barium strontium scandium oxide Ba$_2$SrSc$_4$O$_9$ in #166 by SevenNet-0 (machine-learned potential) (remark: doubtful: the cell and its end members may not have kept one structure) => energy of mixing from Ba3Sc4O9 and Sr3Sc4O9 in the R-3m structure 14.62 meV/atom